## Ca5AuZn2 (I4/mcm)
r²SCAN results
plasma frequency: 2.70 eV
rms Fermi velocity: 3.10 ×10⁵ m/s
resistivity times mean free path: 23.3 ×10⁻¹⁶ Ω m²
lowest plasma frequency: 2.35 eV
highest plasma frequency: 2.85 eV
resistivity times mean free path along best axis: 21.8 ×10⁻¹⁶ Ω m²

## CaCo$_{3}$B$_{2}$ (P6/mmm, #191)
r²SCAN results
plasma frequency: 3.30 eV
rms Fermi velocity: 4.14 ×10⁵ m/s
resistivity times mean free path: 19.5 ×10⁻¹⁶ Ω m²
lowest plasma frequency: 3.07 eV
highest plasma frequency: 3.72 eV
resistivity times mean free path along best axis: 15.7 ×10⁻¹⁶ Ω m²

## YScMg$_{6}$ (P4/mmm, #123)
r²SCAN results
plasma frequency: 3.24 eV
rms Fermi velocity: 3.30 ×10⁵ m/s
resistivity times mean free path: 17.9 ×10⁻¹⁶ Ω m²
lowest plasma frequency: 3.22 eV
highest plasma frequency: 3.27 eV
resistivity times mean free path along best axis: 17.7 ×10⁻¹⁶ Ω m²

## EuCdSn (P6$_{3}$mc, #186)
r²SCAN results
plasma frequency: 1.47 eV
rms Fermi velocity: 4.20 ×10⁵ m/s
resistivity times mean free path: 98.9 ×10⁻¹⁶ Ω m²
lowest plasma frequency: 1.08 eV
highest plasma frequency: 1.64 eV
resistivity times mean free path along best axis: 82.0 ×10⁻¹⁶ Ω m²

## HfTiIr2 (Cmcm)
r²SCAN results
plasma frequency: 4.27 eV
rms Fermi velocity: 4.34 ×10⁵ m/s
resistivity times mean free path: 12.7 ×10⁻¹⁶ Ω m²
lowest plasma frequency: 3.77 eV
highest plasma frequency: 4.86 eV
resistivity times mean free path along best axis: 9.81 ×10⁻¹⁶ Ω m²

## ScRh$_{8}$ (I4/mmm, #139)
r²SCAN results
plasma frequency: 4.25 eV
rms Fermi velocity: 2.90 ×10⁵ m/s
resistivity times mean free path: 9.03 ×10⁻¹⁶ Ω m²
lowest plasma frequency: 3.90 eV
highest plasma frequency: 4.88 eV
resistivity times mean free path along best axis: 7.05 ×10⁻¹⁶ Ω m²

## Y$_{4}$Pd$_{3}$Ga (Pmm2, #25)
r²SCAN results
plasma frequency: 3.22 eV
rms Fermi velocity: 3.75 ×10⁵ m/s
resistivity times mean free path: 19.7 ×10⁻¹⁶ Ω m²
lowest plasma frequency: 2.02 eV
highest plasma frequency: 4.04 eV
resistivity times mean free path along best axis: 12.2 ×10⁻¹⁶ Ω m²

## Ti$_{2}$V$_{3}$W$_{2}$ (R$\bar{3}$m, #166)
r²SCAN results
plasma frequency: 3.42 eV
rms Fermi velocity: 2.72 ×10⁵ m/s
resistivity times mean free path: 12.5 ×10⁻¹⁶ Ω m²
lowest plasma frequency: 2.64 eV
highest plasma frequency: 3.75 eV
resistivity times mean free path along best axis: 10.3 ×10⁻¹⁶ Ω m²

## Ca$_{3}$Pt$_{2}$Ge$_{4}$ (C2/m, #12)
r²SCAN results
plasma frequency: 3.20 eV
rms Fermi velocity: 4.62 ×10⁵ m/s
resistivity times mean free path: 23.9 ×10⁻¹⁶ Ω m²
lowest plasma frequency: 2.56 eV
highest plasma frequency: 3.89 eV
resistivity times mean free path along best axis: 17.5 ×10⁻¹⁶ Ω m²

## Sc2Rh5Te (Pbam)
r²SCAN results
plasma frequency: 2.41 eV
rms Fermi velocity: 2.71 ×10⁵ m/s
resistivity times mean free path: 24.2 ×10⁻¹⁶ Ω m²
lowest plasma frequency: 1.64 eV
highest plasma frequency: 2.71 eV
resistivity times mean free path along best axis: 18.8 ×10⁻¹⁶ Ω m²

## MoRh6Zn (P4/mmm)
r²SCAN results
plasma frequency: 4.88 eV
rms Fermi velocity: 3.97 ×10⁵ m/s
resistivity times mean free path: 9.20 ×10⁻¹⁶ Ω m²
lowest plasma frequency: 4.00 eV
highest plasma frequency: 5.26 eV
resistivity times mean free path along best axis: 7.80 ×10⁻¹⁶ Ω m²

## YMn4Fe8 (#139)
r²SCAN results
plasma frequency: 2.05 eV
rms Fermi velocity: 1.74 ×10⁵ m/s
resistivity times mean free path: 21.7 ×10⁻¹⁶ Ω m²
lowest plasma frequency: 1.28 eV
highest plasma frequency: 3.06 eV
resistivity times mean free path along best axis: 10.4 ×10⁻¹⁶ Ω m²

## Zr$_{2}$Cr$_{4}$Fe$_{3}$C$_{3}$ (C2/c, #15)
r²SCAN results
plasma frequency: 1.99 eV
rms Fermi velocity: 1.91 ×10⁵ m/s
resistivity times mean free path: 25.0 ×10⁻¹⁶ Ω m²
lowest plasma frequency: 1.81 eV
highest plasma frequency: 2.19 eV
resistivity times mean free path along best axis: 20.6 ×10⁻¹⁶ Ω m²

## ZrRu2 (P63/mmc)
r²SCAN results
plasma frequency: 2.78 eV
rms Fermi velocity: 2.27 ×10⁵ m/s
resistivity times mean free path: 15.7 ×10⁻¹⁶ Ω m²
lowest plasma frequency: 2.54 eV
highest plasma frequency: 3.19 eV
resistivity times mean free path along best axis: 12.9 ×10⁻¹⁶ Ω m²

## Sc$_{2}$ZrNiCu$_{2}$In$_{3}$ (Amm2, #38)
r²SCAN results
plasma frequency: 2.71 eV
rms Fermi velocity: 3.23 ×10⁵ m/s
resistivity times mean free path: 23.0 ×10⁻¹⁶ Ω m²
lowest plasma frequency: 1.18 eV
highest plasma frequency: 4.25 eV
resistivity times mean free path along best axis: 10.2 ×10⁻¹⁶ Ω m²

## Sr$_{3}$ZnGe$_{2}$ (Pnma, #62)
r²SCAN results
plasma frequency: 1.23 eV
rms Fermi velocity: 2.22 ×10⁵ m/s
resistivity times mean free path: 89.5 ×10⁻¹⁶ Ω m²
lowest plasma frequency: 0.47 eV
highest plasma frequency: 2.01 eV
resistivity times mean free path along best axis: 38.0 ×10⁻¹⁶ Ω m²

## Zr$_{5}$TiCo$_{6}$ (C2/m, #12)
r²SCAN results
plasma frequency: 2.92 eV
rms Fermi velocity: 3.22 ×10⁵ m/s
resistivity times mean free path: 20.8 ×10⁻¹⁶ Ω m²
lowest plasma frequency: 1.65 eV
highest plasma frequency: 3.45 eV
resistivity times mean free path along best axis: 15.2 ×10⁻¹⁶ Ω m²

## La2Co3 (Cmce)
r²SCAN results
plasma frequency: 2.20 eV
rms Fermi velocity: 2.32 ×10⁵ m/s
resistivity times mean free path: 25.3 ×10⁻¹⁶ Ω m²
lowest plasma frequency: 1.30 eV
highest plasma frequency: 2.61 eV
resistivity times mean free path along best axis: 18.6 ×10⁻¹⁶ Ω m²

## Ti$_{12}$SnSb$_{3}$ (Pmmm, #47)
r²SCAN results
plasma frequency: 2.58 eV
rms Fermi velocity: 2.26 ×10⁵ m/s
resistivity times mean free path: 19.8 ×10⁻¹⁶ Ω m²
lowest plasma frequency: 2.56 eV
highest plasma frequency: 2.63 eV
resistivity times mean free path along best axis: 18.8 ×10⁻¹⁶ Ω m²

## RuN2 (Pnnm)
r²SCAN results
plasma frequency: 3.97 eV
rms Fermi velocity: 3.96 ×10⁵ m/s
resistivity times mean free path: 13.9 ×10⁻¹⁶ Ω m²
lowest plasma frequency: 3.33 eV
highest plasma frequency: 4.66 eV
resistivity times mean free path along best axis: 12.2 ×10⁻¹⁶ Ω m²

## Ti2C (Pbcn)
r²SCAN results
plasma frequency: 2.47 eV
rms Fermi velocity: 2.17 ×10⁵ m/s
resistivity times mean free path: 18.9 ×10⁻¹⁶ Ω m²
lowest plasma frequency: 1.97 eV
highest plasma frequency: 2.83 eV
resistivity times mean free path along best axis: 15.8 ×10⁻¹⁶ Ω m²

## SrRhPd2Ga4 (#166)
r²SCAN results
plasma frequency: 4.73 eV
rms Fermi velocity: 6.19 ×10⁵ m/s
resistivity times mean free path: 14.9 ×10⁻¹⁶ Ω m²
lowest plasma frequency: 2.58 eV
highest plasma frequency: 5.50 eV
resistivity times mean free path along best axis: 11.4 ×10⁻¹⁶ Ω m²

## TiV$_{2}$W$_{2}$ (P2$_{1}$/m, #11)
r²SCAN results
plasma frequency: 3.46 eV
rms Fermi velocity: 2.55 ×10⁵ m/s
resistivity times mean free path: 11.9 ×10⁻¹⁶ Ω m²
lowest plasma frequency: 3.30 eV
highest plasma frequency: 3.68 eV
resistivity times mean free path along best axis: 10.5 ×10⁻¹⁶ Ω m²

## Mg$_{5}$Zn$_{3}$In$_{3}$ (P1, #1)
r²SCAN results
plasma frequency: 6.64 eV
rms Fermi velocity: 10.3 ×10⁵ m/s
resistivity times mean free path: 12.1 ×10⁻¹⁶ Ω m²
lowest plasma frequency: 5.95 eV
highest plasma frequency: 7.09 eV
resistivity times mean free path along best axis: 10.8 ×10⁻¹⁶ Ω m²